Computed values

Within DFT (PBEsol), the (001) face of LiFeSi₂O₆ pyroxene (space group C2/c) (slab thickness = 9.9 Å) (remark: not the ground state) is found to have a work function of 6.01 eV.